Calculated properties

At the r²SCAN+rVV10 level, TlGePS (Pmn2<sub>1</sub>, No. 31) shows a magnetization M of 0.00 μB/atom.
At the HSE06 level and multiphonon plus radiative capture, with detailed balance level, the C center in Al<sub>21</sub>Ga<sub>9</sub>In<sub>6</sub>N<sub>36</sub> shows a peak temperature in deep level transient spectroscopy of 689 K.
At the r²SCAN+rVV10 level, Na<sub>2</sub>SnTe<sub>2</sub> (Pnma, No. 62) shows a magnetization M of 0.00 μB/atom.
According to DFT (r2SCAN), Pt2GaSn2 (P-3m1) has a density of 11.59 g/cc, a cohesive energy of 4.51 eV/atom and a density of states at the Fermi level of 0.373 per eV per atom.
At the RPBE level, the (011) surface plane of Fe<sub>5</sub>Sb<sub>4</sub> (Imm2, No. 44) shows an E<sub>ad</sub> of H using RPBE of -0.37 eV, a *CO adsorption energy ΔE from RPBE of -1.47 eV and an E<sub>ads</sub>(H) − E<sub>ads</sub>(CO) (RPBE) of 1.10 eV.
At the VASP (PBEsol with hybrid band edges) level, a crystal of GaP with beryllium doping of 10^17.9 per cm³, thermally annealed at 375 °C following 850 °C growth at anion share 0.5 under hydrogen at 10^−1.5 bar shows a log₁₀(p/cm⁻³) of 17.82, a log10 of the number of compensating elementary charges per cm³ of 14.84 and a supersaturation of the dopant of -0.578 eV.
According to DFT (r2SCAN), PbTa<sub>2</sub>O<sub>6</sub> (P-31m, No. 162) has an atomic volume of 14.5 Å³/atom.
At the DFT-PBE level, NbPSe (Immm, No. 71) shows a formation energy of -0.74 eV/atom.
According to DFT-PBE, URuAl (P-62m, No. 189) has a calculated electronic band gap of 0.00 eV. As measured, URuAl (P-62m) has a band gap of 0 eV (ZrNiAl type, a metal, no gap).
At the HSE06 defect energies with mass action level, WSe2 with 20% WS2, doped with 10^20.7 cm⁻³ Nb, grown at 1100 °C with anion share 0.65 (remark: an upper limit) shows a log10 of the number of compensating elementary charges per cm³ of 12.
According to RPBE, the (001) surface of Pd2Ag3Au4 (C2/m) has an E<sub>ad</sub> of O using RPBE of 2.53 eV, a *OOH adsorption energy ΔE from RPBE of 4.48 eV and an E<sub>ads</sub>(O) − E<sub>ads</sub>(OOH) (RPBE) of -1.95 eV.
At the r²SCAN+rVV10 level, CsPt<sub>5</sub>GaBi<sub>2</sub> (P4/mmm, No. 123) shows a magnetization M of 0.00 μB/atom.